Calculated properties

| formula | case | functional | remark | result |
|---|---|---|---|---|
| the aqueous cleavage of the Si-H bond of Si(OSiH3)2(SiH3)-H (a cluster model of silicon's native oxide) by NH2O⁻ | 3 further explicit waters, etchant at 1 mol/L, associative path | ωB97M-V/C-PCM//B3LYP-D4 | this method missed its lab check | maximum Gibbs energy rise from the reactants or any minimum to a later transition state at 25 °C 52.4 kJ/mol; log10 of the reaction rate per bond in 1/s from the Eyring equation at 25 °C with 1 M etchant 3.6 |
| amorphous SrTiO3 | reaction Ti-O + HF → Ti-F + H-O of one molecule with one Ti-O bond, lowest found in a search over such bonds | r2SCAN on r2SCAN+rVV10 geometries | the same calculation in r2SCAN+rVV10 missed its lab check on reaction energies; a learned potential made the glass; the search is unsure in glasses with a metal; the attacked bond doesn't fully break | E(product) − E(empty glass) − E(free molecule) -2.07 eV |